Computed values

We ran r2SCAN+rVV10 on Bi3W (P2/m, #10) and found that its net spin moment is 0.0 μB/atom.
We ran r2SCAN meta-GGA on GaTi2B2 (P-6m2, #187) and found that its net spin moment is 0.0 μB/atom.
When CdPt4Th5 (P4/mbm, #127) is calculated with r2SCAN meta-GGA, the net spin moment is 0.0 μB/atom.
We ran r2SCAN+rVV10 on SrAuSb (P63/mmc) and found that its net spin moment is 0.0 μB/atom.
When MoAl2O6 (R3, #146) is calculated with r2SCAN meta-GGA, the net spin moment is 0.0 μB/atom.
We ran r2SCAN meta-GGA on Mo2PdCu (Pmm2) and found that its net spin moment is 0.0 μB/atom.
When VCr3Mg2Te8 (R-3m, #166) is calculated with r2SCAN+rVV10, the net spin moment is 0.8 μB/atom.
We ran r2SCAN meta-GGA on Mo3BN5 (P-1, #2) and found that its net spin moment is 0.0 μB/atom.